DFT results

compound & space group & case & theory & result \\
\hline
ScInSe₂(112̄0) & R3m & 7.6 Å film & MVS & calculated Eg 0.84 eV \\
TiCuAl & P6̄m2 & - & PET-OMat-S (machine-learned potential) & ΔEf -0.29 eV per atom \\